Mg atom occupying an Ni site in amorphous Ni₅₀Zr₅₀, mean across local environments, one per site by RPBE on r²SCAN geometries (remark: the same calculation in r2SCAN missed its lab check; a learned potential made the glass; only 1 site gave a value; sites were chosen for an easy hop of the host's atom) → activation energy of the vacancy hop relative to Ni's own (barrier difference less binding) -0.52 eV
bare Ir(111), band of the C-H stretch of CH2 bonded to C and Ir (the lower in wavenumber of 2 such; one mode per cell) at the reacting site after the step ZnEt* → Zn* + Et* (earlier: ZnEt2 dissociates at its bond to Et), 1.0 nm² cell by PBEsol (remark: the product may have lower forms) → mean length of the stretching bonds 1.112 Å
monoclinic zirconia, substitutional gallium impurity at the zirconium site (Ga_Zr), defect charge 0, electron spin 1/2, point symmetry ~C1 by r²SCAN on HSE06 geometries (remark: a lower, rearranged state exists) → net spin on all the Ga atoms -0.01 electrons, net spin on all the O atoms 1.04 electrons, net spin on all the Zr atoms -0.03 electrons
α-alumina, chlorine–gallium complex (Cl_O–Ga_Al), charge 0, spin 1/2, about C1 symmetry, nucleus: O with 3 Al at 1.81 to 1.90 Å and 1 Ga at 2.03 Å, 2.03 Å from the atom with the most spin by DD-PBE0 on HSE06 geometries (remark: this charge is never the stable one) → isotropic ¹⁷O hyperfine coupling a -156 MHz, axial ¹⁷O hyperfine coupling b (A∥ = a + 2b) -18.5 MHz, net spin on the atom (in its Voronoi cell) 0.117 electrons
antipolar orthorhombic (Pbca) HfO₂ co-doped with 6.25 cat.% Sr and 6.25 cat.% Mo, 0 GPa, Hf₂₈Sr₂Mo₂O₆₄ quasirandom supercell, single configuration by HSE06 on r²SCAN+rVV10 geometries (remark: not checked against measurements) → calculated band gap (counting any defect levels) 2.9 eV
zinc-blende ZnS (space group F-43m), vacancy of S next to a vacancy of Zn, in its lowest form at each charge by HSE06 (remark: not checked against measurements) → transition level above valence band (0/-2) 2.50 eV, pressure coefficient of the transition level's height above the valence band (0/-2) -104 meV/GPa, pressure coefficient of the transition level's depth below the conduction band (0/-2) 167 meV/GPa
unsupported 3-cation-layer (111) slab cleaved from ferroelectric o-HfO₂ (Pca21), polar axis [001], F-substituted surfaces, 4 O per 45 Å² on each face exchanged for 2 F apiece by one-shot HSE06 on r²SCAN+rVV10 orbitals and geometries (remark: not checked against measurements; it may have no barrier to the lower form; only metastable; the k-mesh can miss a band edge) → electron affinity (from the bulk band edge, polarization's positive face) 3.89 eV, electron affinity (from the bulk band edge, polarization's negative face) 4.53 eV
O_i near the SiO₂/Si₃N₄ interface, 3.0 Å inside a-SiO₂ from interface 1, Si coordination number 2 (q = 0) and 2 (q = -2) by HSE06 (remark: one site in one model; the defect moves or rebonds away from this site; not converged with the cell's size; this method missed its lab check) → transition level above valence band of amorphous Si3N4 (0/-2) 1.64 eV, transition level below conduction band of amorphous Si3N4 (0/-2) 2.80 eV, transition level above valence band of amorphous SiO2 (0/-2) 4.03 eV, transition level below conduction band of amorphous SiO2 (0/-2) 3.44 eV
short-circuited W(110)/Hf₀.₅Zr₀.₅O₂(001)/W(110) capacitor with a polar Pca2_1 film, 8 cation layers thick, ordered cation sublattice, bcc W matched to the film's in-plane cell, single-domain model with abrupt interfaces, polarization taken relative to cubic fluorite, polarization pointing upward, one added H between cation layers 3 and 4 from the bottom, 1 H per 79 Å², neutral supercell, layer indices from the interface at the tail of P by r²SCAN+rVV10 (remark: not checked against measurements) → mean cation Bader charge in cation plane 1 2.43 e, mean cation Bader charge in cation plane 2 2.67 e, mean cation Bader charge in cation plane 3 2.67 e, mean cation Bader charge in cation plane 4 2.66 e, mean cation Bader charge in cation plane 5 2.67 e, mean cation Bader charge in cation plane 6 2.67 e
GaN(0001), with OH on three in four of the top Ga atoms and H2O on the rest, Si atom (in Cl5Si2; bonded to 3 Cl and Si) of the adsorbed product of the step O-H* + Si2Cl6 → O-Si(SiCl3)Cl2* + HCl (SiCl3 = trichlorosilyl), coverage 0.95 per nm² by r²SCAN ΔSCF on r²SCAN+rVV10 geometries (remark: its lab check passed, but had no case like this; the slab has an unscreened polarization field; the surface is metastable, as it has a lower form; the slab's own field lowers the top's lines by roughly 0.2 eV against the substrate's; the product may have lower forms) → core-level Si 2p3/2 binding energy (from the vacuum level of the adsorbate-free surface, calibrated to one measured line) 107.49 eV
amorphous Ga-Zn oxide (Ga:Zn = 1:1), O atom (bonded to 2 Ga and 2 Zn; 3.21 Å from the defect) at an O vacancy (charge 0; the missing O was bonded to 2 Ga and 1 Zn; nearest metals Ga at 1.6 Å, Zn at 1.7 Å, Ga at 2.8 Å, Zn at 3.0 Å and Ga at 3.2 Å) by r2SCAN (remark: not checked against measurements; a learned potential made the glass; with the core hole its sign may differ) → initial-state O 1s binding-energy shift (relative to its element's mean in the defect-free film) 0.79 eV, initial-state O 1s binding-energy shift (relative to the same atom without the defect) -0.27 eV
B₂H₆ on bare θ-TaN(0001) with an Ta outermost layer, coverage 1.12 per nm², reacted: split into BH (on Ta), 3 × H (on Ta) and BH2 (on Ta), 5 B-H bonds opened by RPBE (remark: the surface is metastable, as it has a lower form) → shortest bond from adsorbate B to surface Ta 2.17 Å